First-principles data

crystal	case	theory	remark	Bader charge of the attacked B [e]	Bader charge of the leaving O [e]	Bader charge of the molecule's N [e]	Bader charge of the transferred H [e]
borophosphosilicate glass (BPSG) with 3 B and 2 P atoms per 14 Si atoms (Si28B6P4O75 cell)	reaction B-O + NH3 → B-NH2 + H-O of one molecule with one B-O bond, at one 1.36 Å bond picked for a low product, with the attacked B bonded to 3 O, and the leaving O to 1 B and 1 Si at an angle of 149° to the bond, with the molecule beside it, before it reacts	r²SCAN+rVV10	the glass is a bond-switching model	2.43	-1.63	-1.37	0.47